Simulation summary

| formula | symmetry | system | theory | remark | result |
|---|---|---|---|---|---|
| Al3NbTi2 | P-3m1, #164 | - | r²SCAN | - | electronic DOS in a window of about ±0.4 eV centered on the Fermi energy 0.635 states/eV per atom |
| 2H-niobium(IV) selenide | - | Zr incorporated on the Nb sublattice (Zr_Nb), 1 out of 8 | r²SCAN+D3(BJ) | doubtful: the cells may differ in a second way, such as a distortion that only some of them made, so their differences needn't come from the stated change | electronic DOS in a window of about ±0.4 eV centered on the Fermi energy 0.601 states/eV per atom |
| Ca2MgP3Pt7 | I-4m2, #119 | neutral vacancy on the Pt sublattice (V_Pt) (site 4 of 4), 26 atoms per supercell | optPBE-vdW | - | electronic DOS in a window of about ±0.4 eV centered on the Fermi energy 0.398 states/eV per atom |
| In3MgPd4 | I4/mmm, #139 | - | N12 | - | electronic DOS in a window of about ±0.4 eV centered on the Fermi energy 0.347 states/eV per atom |
| C2Hf4N3Nb | I4mm, #107 | neutral vacancy on the C sublattice (V_C) (next to 2 Hf and 4 Nb), 50 atoms per supercell | HSE | - | electronic DOS in a window of about ±0.4 eV centered on the Fermi energy 0.247 states/eV per atom |
| Al12W | Im-3, #204 | Ti incorporated on the Al sublattice (Ti_Al), with 8.33% titanium | r²SCAN | - | electronic DOS in a window of about ±0.4 eV centered on the Fermi energy 0.453 states/eV per atom |
| A15 AuTa3 | - | Ag incorporated on the Ta sublattice (Ag_Ta), 1 out of 24 | TM | doubtful: the average over energy may be far from the value at the Fermi level itself, and can even change the other way | electronic DOS in a window of about ±0.4 eV centered on the Fermi energy 0.972 states/eV per atom |
| Zr2BiO2 | I4/mmm | neutral Bi vacancy, 25-atom cell | TM | - | electronic DOS in a window of about ±0.4 eV centered on the Fermi energy 0.436 states/eV per atom |
| Ge4Sn2Te7 | R-3m, #166 | Si incorporated on the Ge sublattice (Si_Ge) (site 2 of 2), 1 out of 16 | r²SCAN+rVV10 | - | electronic DOS in a window of about ±0.4 eV centered on the Fermi energy 0.405 states/eV per atom |
| BHf5N4 | I4/m, #87 | O incorporated on the N sublattice (O_N), 1 out of 12 | r²SCAN | - | electronic DOS in a window of about ±0.4 eV centered on the Fermi energy 0.242 states/eV per atom |
| AgAuIn6Ni4 | P2/m, #10 | neutral Au-on-In antisite (Au_In) (next to 1 Ag, 1 Au, 3 In and 4 Ni), 36 atoms per supercell | r²SCAN+rVV10 | - | electronic DOS in a window of about ±0.4 eV centered on the Fermi energy 0.459 states/eV per atom |
| ZrNbMoIr | F-43m | Sn substituting for Nb, 25% Sn | WC | - | electronic DOS in a window of about ±0.4 eV centered on the Fermi energy 0.454 states/eV per atom |
| D019 WIr3 | P63/mmc | Rh substituting for Ir, 1 in 18 | DFT-LDA | - | electronic DOS in a window of about ±0.4 eV centered on the Fermi energy 0.581 states/eV per atom |
| L12-ordered Au3Cu | - | Pt incorporated on the Au sublattice (Pt_Au), 1 out of 24 | HSE | - | electronic DOS in a window of about ±0.4 eV centered on the Fermi energy 0.216 states/eV per atom |
| B2Ga2InSb5 | Cm, #8 | neutral interstitial Cu (Cu_i), 30 atoms per supercell | GGA-PBEsol | - | electronic DOS in a window of about ±0.4 eV centered on the Fermi energy 0.214 states/eV per atom |
| HfTa3C2 | P63/mmc | - | r²SCAN+rVV10 | - | electronic DOS in a window of about ±0.4 eV centered on the Fermi energy 0.548 states/eV per atom |
| Al4Pt2RhRu | P4mm, #99 | - | r²SCAN | - | electronic DOS in a window of about ±0.4 eV centered on the Fermi energy 0.263 states/eV per atom |
| Ga2Hf5Ir | Fmmm, #69 | - | GGA-PBEsol | - | electronic DOS in a window of about ±0.4 eV centered on the Fermi energy 1.003 states/eV per atom |
| C3Cr2NTi2 | R-3m, #166 | neutral Ti-on-Cr antisite (Ti_Cr), 32 atoms per supercell | r²SCAN-L | - | electronic DOS in a window of about ±0.4 eV centered on the Fermi energy 0.510 states/eV per atom |
| HfPtNiZn | F-43m | Ti substituting for Hf, 25% Ti | TM | - | electronic DOS in a window of about ±0.4 eV centered on the Fermi energy 0.625 states/eV per atom |
| Ca3Mg4 | P6_3/m, #176 | - | HSE | - | electronic DOS in a window of about ±0.4 eV centered on the Fermi energy 0.624 states/eV per atom |
| MnNa2NiO4 | P2/m, #10 | neutral Mn-on-Ni antisite (Mn_Ni), 32 atoms per supercell | GGA-PBEsol | - | electronic DOS in a window of about ±0.4 eV centered on the Fermi energy 0.364 states/eV per atom; spin polarisation in the vicinity of the Fermi level -69.15 %; total spin moment per cell 19 μ_B; maximum local spin moment 2.437 μ_B |
| PrCo2Si2 | I4/mmm | - | MVS | doubtful: the cells may be in different spin or electronic states, so their differences needn't come from the stated change | electronic DOS in a window of about ±0.4 eV centered on the Fermi energy 1.206 states/eV per atom; spin polarisation in the vicinity of the Fermi level 52.65 % |
| Ba2Ge3NiPt4 | P-4m2, #115 | - | r²SCAN+SOC | - | electronic DOS in a window of about ±0.4 eV centered on the Fermi energy 0.718 states/eV per atom |